DFT results

With PBEsol ΔSCF on r2SCAN+rVV10 geometries, we obtain for a surface Hf atom (bonded to 6 O, and to C and Zn of the adsorbate; 1.6 Å below the adsorbate-free surface's top heavy atom) beside intact adsorbed ZnMe2 on hydroxylated m-HfO2(-111) slab with 2.3 singly coordinated and 2.3 bridge-bonded OH groups per nm² of surface (coverage 0.76 per nm²) (remark: its lab check passed, but had no case like this; its calibration, in a metal, may not carry over; less sure for a transition metal in a compound) a core-level Hf 4f7/2 binding energy (from the vacuum level of the adsorbate-free surface, calibrated to one measured line) of 21.14 eV.